r²SCAN predicts that an O atom (bonded to 2 In and 1 Ga; 2.84 Å from the defect) at interstitial H (charge -1; as H on metal; nearest metals In at 1.7 Å, Ga at 2.7 Å, In at 2.8 Å, Ga at 2.8 Å and Ga at 3.4 Å) in non-crystalline In-Ga oxide of metal composition In:Ga = 1:1 (remark: such values missed their lab check; a learned potential made the glass; usually not the lowest form at this charge) has a C_Q (e²qQ/h) of ¹⁷O of 6.09 MHz and an EFG asymmetry parameter η of 0.22. LAK on r²SCAN geometries gives an O atom (bonded to 3 In and 2 Zn; 3.19 Å from the defect) at an O vacancy (charge +2; the missing O was bonded to 2 In and 1 Zn; nearest metals In at 2.1 Å, Zn at 2.2 Å, In at 2.3 Å, Zn at 2.6 Å and Zn at 3.2 Å) in amorphous In-Zn oxide (In:Zn = 1:2) (remark: such values missed their lab check; a learned potential made the glass) a C_Q (e²qQ/h) of ¹⁷O of -3.24 MHz. HSE06 on r²SCAN geometries predicts that an O atom (bonded to 3 Ga; 2.05 Å from the defect) at an O vacancy with two H 3.9 and 4.1 Å away (charge 0; as two H on metals; the missing O was bonded to 3 Ga; the metals nearest to the vacant site are Ga at 2.1 Å, Ga at 2.1 Å, Ga at 2.8 Å, Ga at 2.9 Å and Ga at 2.9 Å) in non-crystalline In-Ga oxide of metal composition In:Ga = 1:5 (remark: such values missed their lab check; a learned potential made the glass; includes a lasting rearrangement of the glass) has a C_Q (e²qQ/h) of ¹⁷O of 6.52 MHz. HSE06 on r²SCAN geometries predicts that an O atom (bonded to 2 In and 1 Ga; to 2 In and 2 Ga without the defect; 2.57 Å from the defect) at interstitial H (charge -1; as a hydroxyl; nearest metals Ga at 2.4 Å, In at 2.7 Å, Ga at 2.8 Å, Ga at 3.0 Å and Ga at 3.0 Å) in amorphous indium gallium zinc oxide with an atomic ratio of In:Ga:Zn = 3:2:1 (remark: such values missed their lab check; a learned potential made the glass; metals trap two of the electrons, and in HSE06 such forms are almost never as stable as charge +1) has a C_Q (e²qQ/h) of ¹⁷O of 3.32 MHz.